Simulation summary

compound	space group	system	method	remark	result
trigonal In2GaN3	P3m1, No. 156	-	DFT (PBE)	-	a 3.462 Å; lattice parameter c 16.94 Å
rhombohedral Cd3Zn2S3Se2	R3m, No. 160	(11-20) facet, 6.1 Å thick layer	SCAN	doubtful: it includes the strain energy of another functional's geometry	γ_surf 0.48 J m-2